{"formula": "β-Al0.25In0.25Ga1.5O3/β-AlIn0.5Ga0.5O3 on β-In0.25Ga1.75O3(010)", "xc": "a dielectric-dependent hybrid + spin-orbit coupling", "electron barrier from the first layer into the second [eV]": 0.114, "computed first layer's gap [eV]": 4.90, "computed second layer's gap [eV]": 5.09}
{"formula": "cubic titanium carbide (100) on an orthorhombic YCuS₂(100) substrate", "xc": "r2SCAN+rVV10", "remark": "this method failed a lab check: work of separation", "work of separation [J/m²]": 0.612}
{"formula": "cubic beryllium selenide (100) on a cubic calcium oxide (100) substrate", "xc": "r2SCAN+rVV10", "work of separation [J/m²]": 1.32, "shortest distance across [Å]": 1.54, "interface dipole [eV]": 3.20}
{"formula": "GaGeTe on GaS", "xc": "r2SCAN+rVV10 with HSE06 band edges", "electron barrier from the lower sheet into the upper [eV]": -0.196}
{"formula": "tetragonal CsAuCl₃(100)/tetragonal zirconia(100) interface, lattice match 4", "xc": "r2SCAN+rVV10 with HSE06 band edges", "valence offset (film less substrate) [eV]": 0.837, "conduction offset (film less substrate) [eV]": -4.02}
{"formula": "rhombohedral Bi₂Te₂S(0001)/hexagonal molybdenum diselenide (0001) interface", "xc": "r2SCAN+rVV10 with HSE06 band edges", "valence offset (film less substrate) [eV]": -0.0655, "conduction offset (film less substrate) [eV]": -1.23}
{"formula": "orthorhombic yttrium borate (100)/tetragonal magnesium hydride (110) interface", "xc": "r2SCAN+rVV10 with HSE06 band edges", "valence offset (film less substrate) [eV]": -1.93, "conduction offset (film less substrate) [eV]": 0.308}
{"formula": "Fm-3m VH2(110) on Pnma Sr3GeO(100)", "xc": "r2SCAN+rVV10 with HSE06 band edges", "remark": "this method failed a lab check: a barrier's change between two metals on one substrate", "electron barrier [eV]": 0.556, "hole barrier [eV]": 0.102}